Simulation summary

Task: estimate the DFT-r2SCAN result for Ba2CuZn (space group Amm2).
Answer: modulus of rigidity (G) 6 GPa and E 16 GPa

Q: What does DFT-r2SCAN give for BaCuSn3 (space group I4mm)?
A: The modulus of rigidity (G) is 24.8 GPa and the E is 64.3 GPa.

Q: What does DFT-r2SCAN give for CoCu (space group P3m1)?
A: The modulus of rigidity (G) is 75 GPa and the E is 198 GPa.

Q: What does DFT-r2SCAN give for Sr23Hf4OsO32 (space group Cmmm)?
A: The modulus of rigidity (G) is 58 GPa and the E is 145 GPa.

Q: What does DFT-r2SCAN give for LaCrAsO (space group P4/nmm)?
A: The modulus of rigidity (G) is 36 GPa and the E is 95 GPa.

In experiments on Ti2O3 (R-3c), the shear modulus is 94.5 GPa.
Q: What does r²SCAN+U give for Th2S3-type Ti2O3 (space group Pnma)?
A: The modulus of rigidity (G) is 137 GPa and the E is 338 GPa.

Q: What does DFT-r2SCAN give for LiCa2Si3 (space group Pnnm)?
A: The modulus of rigidity (G) is 39 GPa and the E is 94 GPa.

Measurements on AlAs (F-43m) find a shear modulus of 44 GPa and a Young's modulus of 116 GPa.
Q: What does DFT-r2SCAN give for B8 aluminum arsenide?
A: The modulus of rigidity (G) is 42 GPa and the E is 110 GPa.